First-principles data

| Formula | System | Method | Remark | Relaxation volume in charge state +3 with the Fermi level at the valence band maximum [Å3] | ΔV_rel (q = +3, E_F = E_C) [Å3] |
|---|---|---|---|---|---|
| rutile GeO2 | antimony interstitial (Sb_{i}), in the most stable geometry along its diffusion pathway | r²SCAN | a rival form or path lies close; not checked against measurements | 31.9 | 56.6 |